{"compound": "rhombohedral Ag3WO3F3", "space_group": "R3", "method": "r2SCAN", "K/G": 6.27, "compressional wave velocity [km s⁻¹]": 3.14, "shear wave velocity [km s⁻¹]": 1.14, "average speed of sound [km s⁻¹]": 1.29, "Debye temp. [K]": 159, "glass limit of κ_lat [W/(m·K)]": 0.52}